Crystal & System & Method & Remark & Result \\
\hline
gas-phase dissociative ionization e⁻ + InCpMe → InMe + Cp⁺ + 2 e⁻ & - & r2SCAN-D4//ωB97X-D3(BJ) & not checked against measurements & 0 K thermochemical limit for the reaction 9.48 eV \\
gas-phase dissociation Ir(acac)(chd) → Ir(acac) + chd & acac: acetylacetonato, chd: 1,3-cyclohexadiene & PBE0-D3(BJ)//ωB97X-D3(BJ) & not checked against measurements & bond dissociation energy at 0 K 4.36 eV \\
anatase-type TiO2 with Si occupying 2 of the Ti sites in 8 formula units & single quasirandom supercell with C2/m symmetry at zero stress, a ≤ b along the ideal anatase axes & DFT (PBEsol) & not checked against measurements & lattice parameter a 3.698 Å; unit-cell edge length b 3.698 Å; cell parameter along the c axis 9.338 Å; formula unit volume V_fu 31.92 Å^3; maximum angular distortion of the unit cell from 90° 0.1 ° \\
the gas-phase protolysis Ir(acac)(CO)2 + HN(CH3)2 → Ir(N(CH3)2)(CO)2 + Hacac & Hacac: acetylacetone (enol), acac: acetylacetonate & ωB97M-V//ωB97X-D3(BJ) & this method missed its lab check on transition metals' reaction enthalpies & molar reaction enthalpy Δ_rH at T = 298 K 128.5 kJ/mol; Gibbs free energy of reaction at 100 °C and 1 bar 120.3 kJ/mol; Gibbs free energy of reaction at 200 °C and 1 bar 118.1 kJ/mol; Gibbs free energy of reaction at 300 °C and 1 bar 115.8 kJ/mol; Gibbs free energy of reaction at 400 °C and 1 bar 113.4 kJ/mol \\